GGA-PBEsol run on amorphous SiO2 surface carrying 4.1 × 10¹⁴ OH/cm², band of the Si-O stretch of OH bonded to Si (mixed with the bend of OH bonded to Si; motion of the slab's own bonds; the higher in wavenumber of 2 such; one mode per cell) at the reacting site before the step O-H* + Si(nPr)(OMe)3 → O-Si(OMe)3* + C3H8, cell area 1.5 nm² (remark: not checked against measurements; one small patch, and a learned potential made the glass) finished: out-of-plane IR intensity per cell = 0.0 km/mol